First-principles data

Within r²SCAN, a neutral Cu vacancy in LaPd2Cu in Pnma (Cu-rich) is found to have a formation energy of 0.67 eV.

A neutral Mn vacancy in PrMn2Ge2 in I4/mmm (Mn-rich) was studied in r²SCAN, where its formation energy equals 1.32 eV.

A neutral vacant oxygen site (Va<sub>O</sub>) in La<sub>4</sub>Ir<sub>6</sub>O<sub>19</sub> in I23 (O-rich regime) was studied in PBEsol, where its formation energy equals 2.42 eV.

A neutral vacant silicon site (Va<sub>Si</sub>) in Zr<sub>4</sub>SiC<sub>3</sub> in P6<sub>3</sub>/mmc (Si-rich regime) was studied in r²SCAN, where its formation energy equals 1.62 eV.

Within r2SCAN+rVV10, a neutral vacant selenium site (Va<sub>Se</sub>) in Bi<sub>3</sub>SbSe<sub>6</sub> in R3m (Se-rich regime) is found to have a formation energy of 1.78 eV.

A neutral vacant sulfur site (Va<sub>S</sub>) in ordered Bi<sub>2</sub>Te<sub>1.5</sub>S<sub>1.5</sub> in R3m (S-rich regime) was studied in r2SCAN+rVV10, where its formation energy equals 1.85 eV.

A neutral vacant nitrogen site (Va<sub>N</sub>) in Ba<sub>2</sub>NbN<sub>3</sub> in C2/c (N-rich regime) was studied in r²SCAN, where its formation energy equals 3.47 eV.

A neutral vacant silver site (Va<sub>Ag</sub>) in AgZnGaS<sub>3</sub> in Cm (Ag-rich regime) was studied in r²SCAN, where its formation energy equals 0.82 eV.

A neutral N vacancy in Zr4BeN2 in Cmcm (N-rich) was studied in r²SCAN, where its formation energy equals 4.53 eV.

A neutral vacant selenium site (Va<sub>Se</sub>) in Cu<sub>2</sub>MgGeSe<sub>4</sub> in Pmn2<sub>1</sub> (Se-rich regime) was studied in r²SCAN, where its formation energy equals 2.23 eV.

Within r2SCAN+rVV10, a neutral Ag vacancy in Ag2PbSeS2 in Cmc21 (Ag-rich) is found to have a formation energy of 0.63 eV.

A neutral vacant tin site (Va<sub>Sn</sub>) in BaPt<sub>2</sub>SnBi in P2<sub>1</sub>/m (Sn-rich regime) was studied in r²SCAN, where its formation energy equals 2.11 eV.

A neutral vacant selenium site (Va<sub>Se</sub>) in Y<sub>5</sub>AuSe<sub>4</sub> in I4/m (Se-rich regime) was studied in r²SCAN, where its formation energy equals 4.74 eV.

A neutral vacant nitrogen site (Va<sub>N</sub>) in MgGa<sub>2</sub>SnN<sub>4</sub> in Pmn2<sub>1</sub> (N-rich regime) was studied in r²SCAN, where its formation energy equals 2.52 eV.

Within r²SCAN, a neutral vacancy on the N sublattice (V_N) in TlBa3N in C2/m (N-rich limit) is found to have a formation energy of 1.54 eV.

A neutral Ag vacancy in Ag2CuSbS4 in I-42m (Ag-rich) was studied in r2SCAN+rVV10, where its formation energy equals 0.61 eV.